DFT results

a (100)-oriented AgHg2BSe4 surface [I-4] (8.6 Å film) was studied in HSE, where its E_vac − E_CBM equals 4.0 eV.
Within GGA-PBEsol, InAu7Ge2 [I4/mmm] is found to have a ΔE_f of 0.0 eV/atom.
Within GGA-PBEsol, a (100)-oriented potassium manganese chloride surface [P4/mbm] (3.4 Å film) (remark: not the ground state) is found to have a maximum local spin moment of 4.393 μ_B.
A neutral tin-on-sulfur antisite defect (next to 1 Pt and 2 Sn) in Sn3PtS8 [R-3m] (24-atom cell, from the pure elements) was studied in HSE06+D3(BJ) (remark: doubtful: it includes the strain energy of another functional's geometry), where its E_f equals 1.5 eV.
Y8Co3IrPd2 [Pm] was studied in PET-OMat-S (machine-learned potential), where its ΔE_f equals -0.4 eV/atom.
Within BEEF-vdW, a neutral Mo vacancy in WMoCrC3 [P3m1] (24-atom cell, from the pure elements) (remark: doubtful: it includes the strain energy of another functional's geometry) is found to have an E_f of 5.5 eV.
Within r²SCAN, a (010)-oriented film of lithium metaplumbate (about 14 Å thick, with Sn for the outermost Pb) is found to have an E_vac − E_CBM of 4.6 eV.
A tin-on-bismuth substitution (site 1 of 3) in Bi4Se3O4 [Amm2] (8.33% Sn) was studied in r²SCAN, where its lattice parameter a equals 8.361 Å, its lattice parameter b equals 3.845 Å, its unit-cell edge length c equals 13.86 Å, its average distance from the dopant site to its 4 nearest neighbors equals 2.302 Å and its ΔV_atom/V_atom equals 2.112 %.
Within r²SCAN, a neutral carbon vacancy defect (next to 1 Mo, 3 Ta and 2 V) in Ta4VMoC4 [P-1] (30-atom cell, from the pure elements) is found to have an E_f of 0.6 eV.
ordered In0.8Al0.1Ga0.1P0.4Sb0.6 [C2] was studied in DFT-LDA (remark: doubtful: it includes the strain energy of another functional's geometry), where its ΔH_mix relative to In4AlP2Sb3 (Imm2) and In4GaP2Sb3 (Imm2) equals 0.245 meV per atom.
Within r2SCAN+rVV10, a neutral manganese-on-ruthenium antisite defect in MnRu2As [P4/mmm] (32-atom cell, from the pure elements) (remark: doubtful: it includes the strain energy of another functional's geometry) is found to have an E_f of 0.8 eV.
NiAu5 [C2/m] was studied in EAM (force field) (remark: doubtful: it relaxed to a cell whose proportions differ from the given one's by over 8%; without LO-TO splitting), where its top zone-centre optical mode equals 168 1/cm.
A cadmium-on-aluminum substitution in BeAl2SiN4 [I-42m] (1 in 16) was studied in GGA-PBEsol, where its ΔE_sub equals 6.2 eV.
Neutral fluorine in an interstitial position in ordered Mg0.5Zn0.5S0.75Te0.25 [P3m1] (32-atom cell, from the pure elements) was studied in HSE (remark: doubtful: it includes the strain energy of another functional's geometry), where its E_f equals -3.5 eV.
P substituting for S in Zr3SSe4Te [P3m1] (1 in 4) was studied in rVV10, where its ΔE_sub equals 1.9 eV.
A 2D form of SbSe [C2/m] (1 layer) was studied in HSE06+D3(BJ) (remark: doubtful), where its theoretical bandgap energy equals 0.4 eV.
A neutral Hf vacancy in HfZrTiPd2Ni2As4 [Pm] (44-atom cell, from the pure elements) was studied in optB88-vdW (remark: doubtful: it includes the strain energy of another functional's geometry), where its E_f equals 3.2 eV.
A neutral tin-on-titanium antisite defect (11-fold site) in Ti6GaSn2 [P31m] (27-atom cell, from the pure elements) was studied in SCAN+rVV10 (remark: doubtful: it includes the strain energy of another functional's geometry), where its E_f equals 1.5 eV.
The (110) surface of Mg3Sc4Al [P4/mmm] (12.3 Å film) was studied in vdW-DF2, where its vacuum work function equals 4.0 eV.
Tl4ZrSe4 [C2/m] was studied in vdW-DF, where its directionally averaged hole effective mass (harmonic mean) equals 0.383 m_0.
Within HSE, a neutral P interstitial in Al2NP [P-4m2] (32-atom cell, from the pure elements) (remark: doubtful: it includes the strain energy of another functional's geometry) is found to have an E_f of 2.0 eV.
a (100)-oriented In3Al2N2P3 surface [Imm2] (3.8 Å film) was studied in HSE12s, where its E_vac − E_VBM equals 5.5 eV.
ordered ReS0.5SeTe0.5 [P-1] was studied in PET-OMat-S+D3(BJ) (machine-learned potential), where its volume equals 21 Å3/atom.
Within GGA-PBEsol, Rb2TiBr4Cl2 [I4/mmm] (remark: doubtful) is found to have a directionally averaged hole effective mass (harmonic mean) of 0.998 m_0.